DFT results

Crystal	Space group	System	Method	Remark	Result
Al₈Ag₇Ni	Pm3̄m, #221	-	EAM (force field)	doubtful: the cell and its end members may not have kept one structure	mixing energy relative to NiAl and AgAl in the Pm3̄m structure 17.92 meV/atom
VNbS₅	P2₁/m, #11	2D form, layer count 2	HSE12s+SOC	-	calculated electronic band gap 0.00 eV
SnCdK₂S₄	C2, #5	-	DFT (LDA)	doubtful: it includes the strain energy of another functional's geometry	formation enthalpy -0.92 eV atom⁻¹
ScBN2	C2/m	(001) surface, 14.6 Å film	DFT-r2SCAN	-	conduction band minimum below the vacuum level 4.22 eV